First-principles data

half-Heusler ZrPdPb [F-43m] (temperature: 300) was studied in Boltzmann equation in r2SCAN, where its average κ_L at 300 K (BTE, r2SCAN) equals 10.04 W m-1 K-1, its worst-direction phonon thermal conductivity k_ph at 300 K (Boltzmann transport, r2SCAN) equals 10.04 W m-1 K-1, its ratio of κ_L in the most conductive direction to that in the least conductive at 300 K (Boltzmann transport, r²SCAN) equals 1.00, its mean relative phonon linewidth at 300 K (BTE, r2SCAN) equals 0.58 % and its proportion of κ_L due to wave-like phonon tunnelling at 300 K (Boltzmann equation, r2SCAN) equals 0.47 %.
Within r²SCAN, Nb2TcS [P21/m] (nonmagnetic calculation) is found to have a calculated band gap E_g of 0.0 eV.
Within HSE, HfGeBr4Cl2 [P1] is found to have a calculated band gap E_g of 4.0 eV.
NaAgCu2O4 [C2/m] was studied in r2SCAN+U, where its formation enthalpy equals -0.8 eV atom⁻¹.
Li2ZnNi2TiO6 [C2/m] was studied in r²SCAN, where its magnetic moment per atom equals 0.0 μ_B/atom.
Sr5Cu2O8 [P4/mnc] was studied in r2SCANh, where its calculated minimum vertical gap between the valence and conduction bands equals 2.56 eV, its ρ equals 4.48 g/cm^3 and its energy above the convex hull of competing phases equals 210 meV/atom.
Hf2AlC MAX phase [P63/mmc] was studied in r²SCAN, where its magnetic moment per atom equals 0.0 μ_B/atom.
Fe4Ni3 [P-1] was studied in GGA-PBEsol, where its average phonon-limited current spin polarization equals 91 %, its maximum current spin polarization in any direction (electron–phonon scattering only) equals 92 %, its magnitude of the mean phonon-limited current spin polarization equals 91 % and its e-ph-limited resistivity at 300 K, minimised over current direction equals 4.33 μΩ·cm.